Simulation summary

Task: estimate the RPBE//rev-vdW-DF2 result for the reaction AlH(CH3)2* → AlH(CH3)* + CH3* on Al-terminated RuAl(100) precovered with 2.5 (EtCp) per nm² (1.61 nm² of surface per periodic cell) (remark: this method puts whole depositions too far uphill; the layer rearranges into a higher form than its reference, and a lower one may exist; the search may have missed a lower arrangement of the layer).
Answer: ΔE_rxn (species adsorbed separately) 0.63 eV

Q: What does PBEsol on r2SCAN geometries give for Cdᵢ in molybdenum carbide MoC in #187 (remark: not checked against measurements; it pushes an atom of C off its site)?
A: The solution energy of Cd relative to bulk Cd is 11.90 eV.

Task: estimate the RPBE on r2SCAN+rVV10 geometries result for single V atom on Se-deficient freestanding monolayer 1T-HfSe₂, one Se atom removed from the top surface (remark: the same calculation in r2SCAN+rVV10 missed its lab check).
Answer: binding strength at the deepest site, measured from the isolated atom (positive if bound) 3.27 eV and energy relative to an adatom on the pristine sheet at its deepest site -0.27 eV

Task: estimate the optB88-vdW//rev-vdW-DF2 result for the reaction 10/3 ZrAl3(s) + ZrF4(g) → 13/3 ZrAl2(s) + 4/3 AlF3(s) (remark: this method missed its lab check, putting depositions too far uphill).
Answer: ZPE-uncorrected reaction energy (electronic energies only) -3.13 eV, Gibbs free energy change at 200 °C for gaseous reactants and products each at 1 bar -1.89 eV, Gibbs free energy change at 300 °C for gaseous reactants and products each at 1 bar -1.65 eV and Gibbs free energy change at 400 °C for gaseous reactants and products each at 1 bar -1.41 eV

Task: estimate the optB88-vdW//rev-vdW-DF2 result for I atom on Al-terminated θ-CuAl₂ (001) in the presence of 21.9 adsorbed Cu per nm² (1.46 nm² of surface per periodic cell) (remark: the same calculation in rev-vdW-DF2 missed its lab check on clean surfaces; the surface itself rearranges; the layer rearranges into a lower form than its reference; the layer is metastable).
Answer: adsorption energy (negative values indicate binding) -2.29 eV and change in adsorbate binding energy from the clean surface (positive = weakened, negative = strengthened) 0.54 eV

Task: estimate the spin-polarized r2SCAN+rVV10 on geometries relaxed without spin result for a shorted capacitor of polar (Pca21) Hf0.5Zr0.5O2 (001) between Ti-ended TiN(111) electrodes (8 cation planes thick, ordered alloy, rock-salt TiN strained to fit the film, abrupt single-domain model, polarization counted from cubic fluorite, with Y in place of all the outermost cations and 1/2 O removed for each outermost cation at its top interface, polarized toward the top interface) (remark: the same calculation in HSE06 missed its lab check).
Answer: φBn at the interface where P points from the electrode into the film 0.78 eV, electron Schottky barrier height with polarization pointing toward the interface 0.53 eV, EF − EV at the interface that the polarisation points away from 3.81 eV and hole injection barrier at the electrode to which the polarization points 4.06 eV

Task: estimate the r2SCAN+rVV10 result for the reaction O-SiHCl2* + H2O → O-SiHCl(OH)* + HCl (co-reactant's ligand exchange; following O-H* + SiHCl3 → O-SiHCl2* + HCl; the grafted Si is bonded to one O of the surface) on α-Al₂O₃(0001) hydroxylated to 15.3 bridging OH/nm² (calculated in a cell of 1.37 square nanometers) (remark: this method missed its lab check on barriers).
Answer: ΔE‡ relative to the adsorbed reactants 0.54 eV, relative energy of the TS (separated reactants = 0) -0.16 eV, reverse reaction barrier, measured from an intermediate 0.60 eV and overall activation energy (maximum energy increase from any state to any later state, including desorption) 0.59 eV

Task: estimate the optB88-vdW//rev-vdW-DF2 result for the reaction cyclo[CCCH2CHCCHCHCH]* + O* → cyclo[CCCHCHCCHCHCH]* + OH* on Rh(100) (remark: the same calculation in rev-vdW-DF2 missed its lab check).
Answer: transition-state energy relative to the separately adsorbed reactants 1.17 eV